DFT results

HCl-modified H-Si(110) (originally one H on each top Si, 0.8 HCl/nm² added), recoil ejection of SiCl from the surface, single 10.49 eV recoil event, entire SiCl fragment knocked perpendicularly away from the surface, initially held by 3 Si–Si bonds with its Si atom 2.59 Å lower than the highest atom, lateral cell area 1.25 nm², 0 K / r2SCAN molecular dynamics / vertical displacement of SiCl at 120.4 fs 3.51 Å / vertical displacement of SiCl at 182 fs 4.01 Å